We ran r2SCAN meta-GGA on monoclinic Sr3CaHf4O12 (space group Pm) and found that its stiffness matrix element C46 is 1.4 GPa.
We ran r2SCAN+rVV10 on monoclinic Ba2CaSnSe4 (space group P2/m) and found that its stiffness matrix element C11 is 79.2 GPa, its stiffness matrix element C12 is 25.5 GPa, its stiffness matrix element C13 is 35.9 GPa, its stiffness matrix element C22 is 76.6 GPa, its stiffness matrix element C23 is 35.1 GPa and its stiffness matrix element C33 is 70.5 GPa.
We ran r2SCAN meta-GGA on Y(SeO3)F (space group P-1) and found that its stiffness matrix element C45 is -4.5 GPa, its stiffness matrix element C46 is -0.4 GPa and its stiffness matrix element C56 is -0.1 GPa.
When monoclinic La2GaSi (space group P2_1/m) is calculated with r2SCAN meta-GGA, the stiffness matrix element C44 is 57.8 GPa, the stiffness matrix element C55 is 34.1 GPa, the stiffness matrix element C66 is 32.9 GPa, the stiffness matrix element C15 is -1.2 GPa, the stiffness matrix element C25 is 2.3 GPa and the stiffness matrix element C35 is -2.5 GPa.
When orthorhombic La2CoC4 (space group Ibam) is calculated with r2SCAN meta-GGA, the stiffness matrix element C44 is 34.9 GPa, the stiffness matrix element C55 is 45.1 GPa and the stiffness matrix element C66 is 35.6 GPa.
We ran r2SCAN+U on triclinic Mn4SnH2Si4B2O18 (space group P-1) and found that its stiffness matrix element C24 is -6.9 GPa, its stiffness matrix element C25 is -0.2 GPa, its stiffness matrix element C26 is -1.7 GPa, its stiffness matrix element C34 is -12.3 GPa, its stiffness matrix element C35 is -2.6 GPa and its stiffness matrix element C36 is -5.9 GPa.
We ran r2SCAN+rVV10 on C12H10Cl2HgN2O4 (space group P-1) and found that its stiffness matrix element C45 is -6.0 GPa, its stiffness matrix element C46 is 3.2 GPa and its stiffness matrix element C56 is -1.7 GPa.
We ran r2SCAN meta-GGA on monoclinic K5U2O4F9 (space group C2/c) and found that its stiffness matrix element C46 is 1.0 GPa.
When cubic ZrFe4Cu (space group F-43m) is calculated with r2SCAN meta-GGA, the stiffness matrix element C11 is 218 GPa, the stiffness matrix element C12 is 109 GPa and the stiffness matrix element C44 is 93.1 GPa.
When hexagonal Ta4GaC2S (space group P-6m2) is calculated with r2SCAN meta-GGA, the stiffness matrix element C11 is 340 GPa, the stiffness matrix element C12 is 92.6 GPa, the stiffness matrix element C13 is 177 GPa, the stiffness matrix element C33 is 317 GPa and the stiffness matrix element C44 is 145 GPa.
When tetragonal Ti2FeRh (space group P4/mmm) is calculated with r2SCAN meta-GGA, the stiffness matrix element C11 is 295 GPa, the stiffness matrix element C12 is 109 GPa, the stiffness matrix element C13 is 120 GPa, the stiffness matrix element C33 is 278 GPa, the stiffness matrix element C44 is 72.8 GPa and the stiffness matrix element C66 is 69.3 GPa.
We ran r2SCAN+rVV10 on triclinic C28H28N4O2S2 (space group P-1) and found that its stiffness matrix element C11 is 12.7 GPa, its stiffness matrix element C12 is 9.5 GPa, its stiffness matrix element C13 is 7.0 GPa, its stiffness matrix element C22 is 20.6 GPa, its stiffness matrix element C23 is 15.1 GPa and its stiffness matrix element C33 is 24.2 GPa.
We ran r2SCAN+rVV10 on Y6SnTe2Se3 (space group C2/m) and found that its stiffness matrix element C46 is 24.6 GPa.
We ran r2SCAN meta-GGA on orthorhombic Zr5Bi (space group Cmmm) and found that its stiffness matrix element C44 is 46.3 GPa, its stiffness matrix element C55 is 79.3 GPa and its stiffness matrix element C66 is 39.4 GPa.
When orthorhombic BaBi5 (space group Immm) is calculated with r2SCAN+rVV10, the stiffness matrix element C11 is 60.5 GPa, the stiffness matrix element C12 is 27.8 GPa, the stiffness matrix element C13 is 42.5 GPa, the stiffness matrix element C22 is 62.3 GPa, the stiffness matrix element C23 is 19.9 GPa and the stiffness matrix element C33 is 50.2 GPa.
We ran r2SCAN meta-GGA on orthorhombic Zr2N2Te (space group Immm) and found that its stiffness matrix element C11 is 228 GPa, its stiffness matrix element C12 is 86.6 GPa, its stiffness matrix element C13 is 70.7 GPa, its stiffness matrix element C22 is 213 GPa, its stiffness matrix element C23 is 66.0 GPa and its stiffness matrix element C33 is 175 GPa.